Calculated properties

LaAu2Ga in P63/mmc was studied in r2SCAN meta-GGA, where its field gradient Vzz (Au) equals 7.15 ×10²¹ V/m² and its field gradient's asymmetry (Au) equals 0.00.
gold(III) fluoride in R-3c was studied in r2SCAN meta-GGA, where its field gradient Vzz (Au) equals -0.87 ×10²¹ V/m², its field gradient's asymmetry (Au) equals 0.00, its quadrupole coupling size (Au) equals 11.5 MHz and its highest NQR line (Au) equals 5.77 MHz.
Li3MnO2F2 in Cmmm was studied in r2SCAN + SOC, where its orbital moments (spins along a, Mn) equals -0.001 μB.
An interstitial Cu atom in amorphous aluminum-nitrogen-oxygen (42.9 at.% Al, 14.3 at.% N and 42.9 at.% O) (average over defect sites, E_F − E_VBM = 0 eV, fcc Cu reference) was studied in r2SCAN meta-GGA (remark: the same calculation in HSE06 failed its lab check in oxides; a learned potential made the glass), where its formation energy (charge +2) equals -0.22 eV, its formation energy (charge +1) equals 0.02 eV, its formation energy (charge 0) equals 3.17 eV and its formation energy (charge -1) equals 5.99 eV.
Within r2SCAN+U, YNi4Au3O12 in Im-3 is found to have a bulk over shear modulus of 2.63.
Within r2SCAN meta-GGA, the 193Ir Mössbauer parameters of MgRhIr2B in P4/mmm is found to have a quadrupole splitting (Ir) of -3.47 mm/s, a field gradient Vzz (Ir) of -21.9 ×10²¹ V/m² and a field gradient's asymmetry (Ir) of 0.43.
Within r2SCAN+U shifted to the HSE06 gap, FeSc2VO6 in P1 is found to have a refractive index at 589 nm of 2.00 and a direct absorption at 589 nm of 7.8 per μm.
Within HSE06 hybrid DFT, K2Np2PuS6 in C2/m is found to have a theoretical band gap of 1.2 eV.
Within r2SCAN meta-GGA, Sc5CoGa2 in Pbam is found to have a mean spins by Hirshfeld partitioning (Co) of 1.19 μB.
Zr3IrS in Cmcm was studied in r2SCAN meta-GGA, where its field gradient Vzz (Ir) equals 31.8 ×10²¹ V/m², its field gradient's asymmetry (Ir) equals 0.65, its quadrupole coupling size (Ir) equals 626 MHz and its highest NQR line (Ir) equals 334 MHz.
ScFeGe in P4/nmm was studied in r2SCAN + SOC, where its magnetic anisotropy constant equals -0.29 MJ/m³ and its magnetic anisotropy energy equals -0.091 meV per magnetic atom.
N-type carriers in Ba5Bi2O10 in Cc was studied in HSE06 + SOC, where its Seebeck coefficient at 300 K (doping 1e+21 per cm³) equals -8 μV/K.